DFT results

With DFT (r2SCAN), we obtain for tetragonal Nb5 Ru1 Ta4 in #123 a 5d-projected electron count per Ta site in the occupied bands of 3.9, an occupied Ta 5d band centre relative to EF of -1.72 eV, a 4d-projected electron count per Nb site in the occupied bands of 4.3, an occupied Nb 4d band centre relative to EF of -1.97 eV, a 4d-projected electron count per Ru site in the occupied bands of 7.3 and an occupied Ru 4d band centre relative to EF of -2.97 eV.
Calculations on tetragonal Ir1 Ni8 in #139 with DFT (r2SCAN) yield an absorptive part of the interband relative permittivity at 0.5 eV of 126, an absorptive part of the interband relative permittivity at 0.75 eV of 61, an absorptive part of the interband relative permittivity at 1 eV of 43, an absorptive part of the interband relative permittivity at 1.25 eV of 43, an absorptive part of the interband relative permittivity at 1.5 eV of 34 and an absorptive part of the interband relative permittivity at 2 eV of 24.
Calculations on orthorhombic Cd1 O3 Ti1 in #33 with DFT (r2SCAN) yield an electron m* (∥ c) of 1.3 m₀, an electron effective mass along the a axis of 1.8 m₀ and an effective electron mass in the b direction of 1.8 m₀.
Calculations on Ba3(SeO3)2I2 in C2/c with DFT (r2SCAN) yield a mean atoms-in-molecules (AIM) charge on Ba of 1.62 e, a mean atoms-in-molecules (AIM) charge on Se of 2.01 e, a mean atoms-in-molecules (AIM) charge on I of -0.75 e and a mean atoms-in-molecules (AIM) charge on O of -1.23 e.